Simulation summary

At the CCSD(T)//PBE0-D3(BJ) level, the gas-phase reaction In(NEt2)3 + H2O → In(NEt2)2(OH) + HNEt2 (remark: not checked against measurements) shows a reaction enthalpy at 298 K of -20.8 kJ/mol.